Computed values

HSE03 gives IrCu3 in I4/mmm an electronic density of states near the Fermi level (within about 0.2 eV) of 0.342 states/eV per atom and a mean Fermi speed of 3.063 10⁵ m/s.